First-principles data

formula & functional & conduction-band effective mass [m_0] & experimental value \\
\hline
GaP & DFT-PBE & 0.30 & electron mass 0.25 m_e (n-type, cyclotron mass, B along [100], pulsed-field cyclotron resonance) \\